Calculated properties

CFO on Pt(111); rev-vdW-DF2; shortest adsorbate-to-substrate C–Pt bond distance: 1.98 Å; O-C bond length of the adsorbed species: 1.19 Å; C-F bond length of the adsorbed species: 1.37 Å